Calculations on rhombohedral SiGe (R3̄m, no. 166) (+3% biaxial strain in the (10-10) plane) with LAK yield a calculated Eg of 0.51 eV. In experiments on Si0.5Ge0.5 (alloy, amorphous), the optical gap is 1.45 eV (film, hydrogenated a-Si,Ge:H, about 50 at.% Ge, glow discharge, Tauc plot).
Calculations on monoclinic TiW₃ (P2/m, no. 10) (-0.75% uniaxial strain along [001]) with LDA yield a calculated Eg of 0.00 eV.
With WC, we obtain for elpasolite Cs₂LiLaI₆ a calculated Eg of 2.98 eV.
Calculations on Ga4HfO8 (C2/m) (on the lattice of Ga4GeO8) with PBEsol yield a calculated Eg of 3.30 eV.
With LDA, we obtain for Y3In2Ga3 (P-6m2) a calculated Eg of 0.00 eV.
With WC, we obtain for tetragonal Pt₅InP (P4/mmm, no. 123) (-1% biaxial strain in the (110) plane) a calculated Eg of 0.00 eV.
Calculations on trigonal Ga₄TeSeS₂ (P3m1, no. 156) (+1% biaxial strain in the (0001) plane) with HSE06@PBE yield a calculated Eg of 0.94 eV.
Calculations on hexagonal SrPtSb (P6̄m2, no. 187) with PBE yield a calculated Eg of 0.00 eV.